Simulation summary

carbon (Fd3̄m), Bᵢ defect, ground-state configuration in each charge state / HSE06 hybrid DFT (remark: a doubtful state) / transition level above the valence band top at a hydrostatic volume change of -1.5% (+1/0) 1.243 eV / transition level above the valence band top at a hydrostatic volume change of +1.5% (+1/0) 1.203 eV / transition level above the valence band top at -2% biaxial strain in the (001) plane in the most favourable orientation (+1/0) 1.100 eV / transition level above the valence band top at +2% biaxial strain in the (001) plane in the most favourable orientation (+1/0) 0.844 eV / transition level above the valence band top at -1% strain under uniaxial stress along [110] in the most favourable orientation (+1/0) 1.210 eV / transition level above the valence band top at +1% strain under uniaxial stress along [110] in the most favourable orientation (+1/0) 1.017 eV
4H-silicon carbide (P6₃mc), Hᵢ–Cl_{C} complex, ground-state configuration in each charge state / HSE06 hybrid DFT (remark: not checked against measurements) / transition level above the valence band top at a hydrostatic volume change of -1.5% (+2/+1) 2.268 eV / transition level above the valence band top at a hydrostatic volume change of +1.5% (+2/+1) 2.216 eV / transition level above the valence band top at -2% biaxial strain in the (001) plane (+2/+1) 2.193 eV / transition level above the valence band top at +2% biaxial strain in the (001) plane (+2/+1) 2.085 eV / transition level above the valence band top at -1% strain under uniaxial stress along [100] in the most favourable orientation (+2/+1) 2.183 eV / transition level above the valence band top at +1% strain under uniaxial stress along [100] in the most favourable orientation (+2/+1) 2.193 eV
wurtzite gallium(III) nitride, Li_{Ga} defect, ground-state configuration in each charge state / HSE06 hybrid DFT (remark: not checked against measurements) / transition level above the valence band top at a hydrostatic volume change of -1.5% (-1/-2) 1.170 eV / transition level above the valence band top at a hydrostatic volume change of +1.5% (-1/-2) 1.200 eV / transition level above the valence band top at -2% biaxial strain in the (001) plane (-1/-2) 1.027 eV / transition level above the valence band top at +2% biaxial strain in the (001) plane (-1/-2) 1.171 eV / transition level above the valence band top at -1% strain under uniaxial stress along [100] in the most favourable orientation (-1/-2) 1.123 eV / transition level above the valence band top at +1% strain under uniaxial stress along [100] in the most favourable orientation (-1/-2) 1.172 eV
β-silicon nitride, Va_{Si}–Va_{N} complex, ground-state configuration in each charge state / HSE06 hybrid DFT (remark: the supercell may bias an open shell's anisotropy; not checked against measurements) / transition level above the valence band top at a hydrostatic volume change of -1.5% (0/-1) 0.924 eV / transition level above the valence band top at a hydrostatic volume change of +1.5% (0/-1) 1.587 eV / transition level above the valence band top at -2% biaxial strain in the (001) plane (0/-1) 0.423 eV / transition level above the valence band top at +2% biaxial strain in the (001) plane (0/-1) 2.201 eV / transition level above the valence band top at -1% strain under uniaxial stress along [100] in the most favourable orientation (0/-1) 1.086 eV / transition level above the valence band top at +1% strain under uniaxial stress along [100] in the most favourable orientation (0/-1) 1.383 eV
diamond cubic silicon (Fd3̄m), Sn_{Si}–N_{Si} complex, ground-state configuration in each charge state / HSE06 hybrid DFT / transition level above the valence band top at a hydrostatic volume change of -1.5% (+1/0) 0.704 eV / transition level above the valence band top at a hydrostatic volume change of +1.5% (+1/0) 0.676 eV / transition level above the valence band top at -2% biaxial strain in the (001) plane in the most favourable orientation (+1/0) 0.590 eV / transition level above the valence band top at +2% biaxial strain in the (001) plane in the most favourable orientation (+1/0) 0.479 eV / transition level above the valence band top at -1% strain under uniaxial stress along [110] in the most favourable orientation (+1/0) 0.591 eV / transition level above the valence band top at +1% strain under uniaxial stress along [110] in the most favourable orientation (+1/0) 0.609 eV
β-gallium(III) oxide, Cu_{Ga} defect, ground-state configuration in each charge state / HSE06 hybrid DFT (remark: the supercell may bias an open shell's anisotropy; not checked against measurements) / transition level above the valence band top at a hydrostatic volume change of -1.5% (0/-1) 2.127 eV / transition level above the valence band top at a hydrostatic volume change of +1.5% (0/-1) 1.989 eV / transition level above the valence band top at -2% biaxial strain in the (001) plane (0/-1) 2.197 eV / transition level above the valence band top at +2% biaxial strain in the (001) plane (0/-1) 1.807 eV / transition level above the valence band top at -1% strain under uniaxial stress along [100] (0/-1) 2.052 eV / transition level above the valence band top at +1% strain under uniaxial stress along [100] (0/-1) 2.059 eV
magnesia (Fm3̄m), Pd_{Mg} defect, ground-state configuration in each charge state / HSE06 hybrid DFT (remark: the supercell may bias an open shell's anisotropy; not checked against measurements) / transition level above the valence band top at a hydrostatic volume change of -1.5% (0/-1) 4.328 eV / transition level above the valence band top at a hydrostatic volume change of +1.5% (0/-1) 4.174 eV / transition level above the valence band top at -2% biaxial strain in the (001) plane in the most favourable orientation (0/-1) 4.145 eV / transition level above the valence band top at +2% biaxial strain in the (001) plane in the most favourable orientation (0/-1) 3.960 eV / transition level above the valence band top at -1% strain under uniaxial stress along [110] in the most favourable orientation (0/-1) 4.209 eV / transition level above the valence band top at +1% strain under uniaxial stress along [110] in the most favourable orientation (0/-1) 4.147 eV
monoclinic hafnia, Va_{O}–C_{O} complex, ground-state configuration in each charge state / HSE06 hybrid DFT (remark: the supercell may bias an open shell's anisotropy; its two charges lie on unlike sites or axes; not checked against measurements) / transition level above the valence band top at a hydrostatic volume change of -1.5% (-1/-2) 4.862 eV / transition level above the valence band top at a hydrostatic volume change of +1.5% (-1/-2) 4.807 eV / transition level above the valence band top at -2% biaxial strain in the (001) plane (-1/-2) 4.954 eV / transition level above the valence band top at +2% biaxial strain in the (001) plane (-1/-2) 4.754 eV / transition level above the valence band top at -1% strain under uniaxial stress along [100] (-1/-2) 4.892 eV / transition level above the valence band top at +1% strain under uniaxial stress along [100] (-1/-2) 4.772 eV
alpha-quartz silicon dioxide, Cuᵢ–N_{O} complex, ground-state configuration in each charge state / HSE06 hybrid DFT (remark: the supercell may bias an open shell's anisotropy; not checked against measurements) / transition level above the valence band top at a hydrostatic volume change of -1.5% (+1/0) 2.925 eV / transition level above the valence band top at a hydrostatic volume change of +1.5% (+1/0) 2.884 eV / transition level above the valence band top at -2% biaxial strain in the (001) plane (+1/0) 2.944 eV / transition level above the valence band top at +2% biaxial strain in the (001) plane (+1/0) 2.859 eV / transition level above the valence band top at -1% strain under uniaxial stress along [100] in the most favourable orientation (+1/0) 2.919 eV / transition level above the valence band top at +1% strain under uniaxial stress along [100] in the most favourable orientation (+1/0) 2.891 eV
wurtzite AlN (P63mc), Mg on Al's site next to a vacancy of Al, in its lowest form at each charge / HSE06 hybrid DFT (remark: the spin is unsure; its two charges lie on unlike sites or axes; not checked against measurements) / transition level above the valence band top at a hydrostatic volume change of -1.5% (0/-1) 1.454 eV / transition level above the valence band top at a hydrostatic volume change of +1.5% (0/-1) 1.526 eV / transition level above the valence band top at -2% biaxial strain in the (001) plane (0/-1) 1.567 eV / transition level above the valence band top at +2% biaxial strain in the (001) plane (0/-1) 1.380 eV / transition level above the valence band top at -1% strain under uniaxial stress along [100] in the most favourable orientation (0/-1) 1.512 eV / transition level above the valence band top at +1% strain under uniaxial stress along [100] in the most favourable orientation (0/-1) 1.470 eV
monoclinic ZrO2 (P21/c), F on O's site, in its lowest form at each charge / HSE06 hybrid DFT (remark: the supercell may bias an open shell's anisotropy; not checked against measurements) / transition level above the valence band top at a hydrostatic volume change of -1.5% (+1/0) 5.143 eV / transition level above the valence band top at a hydrostatic volume change of +1.5% (+1/0) 5.084 eV / transition level above the valence band top at -2% biaxial strain in the (001) plane (+1/0) 5.244 eV / transition level above the valence band top at +2% biaxial strain in the (001) plane (+1/0) 5.019 eV / transition level above the valence band top at -1% strain under uniaxial stress along [100] (+1/0) 5.153 eV / transition level above the valence band top at +1% strain under uniaxial stress along [100] (+1/0) 5.056 eV
diamond-cubic Ge (Fd-3m), Mn on Ge's site, in its lowest form at each charge / HSE06 hybrid DFT / transition level above the valence band top at a hydrostatic volume change of -1.5% (0/-1) 0.167 eV / transition level above the valence band top at a hydrostatic volume change of +1.5% (0/-1) 0.152 eV / transition level above the valence band top at -2% biaxial strain in the (001) plane in the most favourable orientation (0/-1) 0.162 eV / transition level above the valence band top at +1% strain under uniaxial stress along [110] in the most favourable orientation (0/-1) 0.140 eV
InGaZnO4 (P2/m), Tc on Ga's site, with its cations ordered, in its lowest form at each charge / HSE06 hybrid DFT (remark: the supercell may bias an open shell's anisotropy; not checked against measurements) / transition level above the valence band top at a hydrostatic volume change of -1.5% (+1/0) 2.714 eV / transition level above the valence band top at a hydrostatic volume change of +1.5% (+1/0) 2.727 eV / transition level above the valence band top at -2% biaxial strain in the (001) plane (+1/0) 2.966 eV / transition level above the valence band top at +2% biaxial strain in the (001) plane (+1/0) 2.515 eV / transition level above the valence band top at -1% strain under uniaxial stress along [100] (+1/0) 2.758 eV / transition level above the valence band top at +1% strain under uniaxial stress along [100] (+1/0) 2.685 eV
HZO (Pc), C_{O} defect, alloy with ordered site occupancies, energetically preferred defect structure taken separately for each charge / HSE06 hybrid DFT (remark: not checked against measurements) / transition level above the valence band top at a hydrostatic volume change of -1.5% (+2/-2) 3.065 eV / transition level above the valence band top at a hydrostatic volume change of +1.5% (+2/-2) 3.038 eV / transition level above the valence band top at -2% biaxial strain in the (001) plane (+2/-2) 3.101 eV / transition level above the valence band top at -1% strain under uniaxial stress along [100] (+2/-2) 3.045 eV / transition level above the valence band top at +1% strain under uniaxial stress along [100] (+2/-2) 3.052 eV